Computed values

Hf2CN (R-3m) by DFT (PBEsol) -> density of states N(E) averaged over approximately E_F ± 0.2 eV 0.221 states/eV per atom, mean Fermi velocity ⟨v_F⟩ 9.106 10⁵ m/s
Ta2Nb2BC (P-3m1) by PET-OMAD-S (machine-learned potential) -> ΔH_f -0.47 eV atom⁻¹
zinc blende aluminum arsenide, (110) surface, 14.2 Å thick layer by PBE+D3 (remark: doubtful: it includes the strain energy of another functional's geometry) -> γ_surf 0.90 J/m2
tetragonal CsRbF2 (P4/mmm) by GW (G₀W₀@PBE) -> theoretical energy band gap 8.29 eV